* Zr₂₀AlSn₁₁ [Amm2]: HSEsol density of states within about 0.4 eV of the Fermi level 0.442 states/eV per atom
* HfSn₃S₄Se₄ [Cm]: MACE-MPA-0+D3(BJ) (machine-learned potential) shear modulus (Hill average) 20.47 GPa, Young's modulus (Hill average) 51.59 GPa, Poisson's ratio (Hill average) 0.260
* Ru₅Ni₃ [P3m1]: DFT (r2SCAN) volume 13 Å³/atom
* Cd₇STe₆ [R3m], neutral Te-on-Cd antisite (TeCd) (site 5 of 7), 42-atom cell, from the pure elements: hybrid DFT (HSE06) formation energy 2.6 eV
* SrPdAgSi2 [I-4m2], La substituting for Sr, 1 in 5: DFT (r2SCAN) density of states within about 0.4 eV of the Fermi level 0.395 states/eV per atom
* Co₃Ni₃Cu [P6₃/m], neutral Ni-on-Cu antisite (NiCu), 28-atom cell, from the pure elements: hybrid DFT (HSE06) (remark: doubtful: it includes the strain energy of another functional's geometry) formation energy -0.7 eV
* IrAl₂(10-10) surface [P-62m], 12.3 Å film: DFT (r2SCAN) mean distance to the nearest neighbour 2.523 Å, distance between the film's outermost nuclei 10.70 Å, shortest distance between two atoms 2.448 Å
* LiFePb₂O₆, (010) slab, about 8 Å thick (on the ordered crystal's own axes): BEEF-vdW (remark: not the ground state) net magnetic moment 0.3 μB/atom
* TiRh₂Sn [Immm]: LDA (VWN) calculated band gap 0.0 eV
* BaCu₂O₂ [I4₁/amd], P-for-O substitution (PO), 1 in 12: DFT (r2SCAN) net spin moment of the cell 1 μB, largest spin moment on one atom 0.215 μB
* Hf₅BN₄ [I4/m]: PET-MAD-S 1.6 (machine-learned potential) shear modulus (Hill average) 159.8 GPa, Young's modulus (Hill average) 383.8 GPa, elastic constant C11 466.6 GPa, elastic constant C12 97.88 GPa, elastic constant C13 68.37 GPa, elastic constant C33 520.5 GPa
* VNiGa₂(110) surface [P4/mmm], 5.7 Å film: DFT (PBEsol) (remark: doubtful) surface energy 1.7 J/m2
* C11b Ti₂Pd: hybrid DFT (HSE06) density of states within about 0.4 eV of the Fermi level 0.508 states/eV per atom
* ferropseudobrookite (ferrous dititanate), (001) slab, 20.0 Å film: DFT (r2SCAN) ionization energy 3.7 eV
* BaCu2P2 [P4/nmm]: MACE-MPA-0 (machine-learned potential) formation energy -0.5 eV/atom
* aluminium diboride [P6/mmm], Ge-for-Al substitution (GeAl), 1 in 8: DFT (PBEsol) substitution energy 2.2 eV
* Ga6Te2Se3S [Cm], sheet, 1 layer: rev-vdW-DF2 mean electron effective mass 0.28 m_e
* CoAu5 [P4/mmm], (110) surface, 8.1 Å film: DFT (PBEsol) work function 5.2 eV
* silicon diarsenide, neutral vacancy on the As sublattice (VAs) (site 3 of 4) in a sheet, 48-atom cell: r²SCAN+rVV10 net spin moment of the cell 1 μB, largest spin moment on one atom 0.198 μB
* K6Na6Bi3Sb [Cm]: SG4 (remark: doubtful: it includes the strain energy of another functional's geometry) energy of mixing from K3Na3Bi2 and K3Na3Sb2 in the P3m1 structure 1.562 meV/atom
* Na₂BSO₄F₃ [P-1]: DD-RSH-CAM calculated widest gap near the Fermi level 11.81 eV, calculated gap between filled and empty levels 11.81 eV
* Mg₄LaCu [P-62m], neutral vacancy on the Mg sublattice (VMg) (next to 2 Cu, 2 La and 8 Mg), 54-atom cell: hybrid DFT (HSE06) density of states within about 0.4 eV of the Fermi level 0.530 states/eV per atom
* PtAu₂ [I4/mmm], neutral vacancy on the Pt sublattice (VPt), 27-atom cell, Au-rich: DFT (r2SCAN) formation energy 0.6 eV
* MgZrCo₂ [Fm-3m]: r²SCAN+rVV10 formation energy -0.1 eV/atom
* TaW₄(100) surface [I4/m], 10.7 Å film: DFT (r2SCAN) work function 4.4 eV
* Pd₆Au₂Ag [C2/m]: DFT (r2SCAN) lattice constant a 8.950 Å, lattice constant b 3.933 Å, lattice constant c 8.464 Å, density 13.39 g/cm³, mean distance to the nearest neighbour 2.789 Å, β of the conventional cell 108.3 °
* Hf2Co4Ga3 [C2/m], (001) surface, 7.8 Å film: hybrid DFT (HSE06) (remark: doubtful: it includes the strain energy of another functional's geometry) surface energy 1.5 J/m2
* Ta₂CSi [P6₃/mmc], neutral vacancy on the Ta sublattice (VTa), 32-atom cell: DFT (PBEsol) density of states within about 0.4 eV of the Fermi level 0.384 states/eV per atom
* Mn6Fe2Co3Ge [Amm2]: optPBE-vdW (remark: doubtful: it includes the strain energy of another functional's geometry) energy of mixing from Mn6Co5Ge and Mn6Fe5Ge in the Cmmm structure 9.959 meV/atom
* YSc3As4 [Cmmm]: DFT (r2SCAN) volume 22 Å³/atom
* Hf₃ZrTi₂Ge₃ [Amm2]: DFT (r2SCAN) density of states within about 0.4 eV of the Fermi level 0.559 states/eV per atom, energy of mixing from HfTiGe and HfZrGe in the P-62m structure 13.22 meV/atom
* Sn6GeSi5 [Pm], Sb substituting for Sn (site 3 of 6), 1 in 12: DFT (r2SCAN) density of states within about 0.4 eV of the Fermi level 0.212 states/eV per atom